Calculated properties

- Hf3S5Se (space group R3), sheet, 2 layers: LDA electron band mass 0.41 mₑ
- CdH2O2 (space group P-3m1), sheet, 2 layers: rev-vdW-DF2 electron band mass 0.34 mₑ
- MoSTe, two-dimensional crystal: r2SCAN electron band mass 0.61 mₑ
- Al₅InP₆ (space group #8): PBE (remark: doubtful) electron band mass 0.33 mₑ
- Sb₂S₃ (space group #166), two-dimensional crystal, 3 layers: PBE+D3(BJ) electron band mass 0.15 mₑ
- A-type Y₂O₃: PBEsol electron band mass 0.78 mₑ
- Mo₃S₄SeTe (space group #8), two-dimensional crystal, 3 layers: r2SCAN+D3(BJ) electron band mass 0.52 mₑ
- GeCSi₁₀ (space group #8): PBE electron band mass 0.31 mₑ
- InGaTe₂ (space group #186), two-dimensional crystal, 2 layers: r2SCAN+D3(BJ)-ATM electron band mass 0.29 mₑ
- HfZrSiO₆ (space group #1): MS2 electron band mass 0.59 mₑ
- WMoO₆ (space group #26): PBE electron band mass 0.80 mₑ
- 1T-HfS2 (space group P-3m1), sheet, 3 layers: PBE+D3(BJ) electron band mass 0.43 mₑ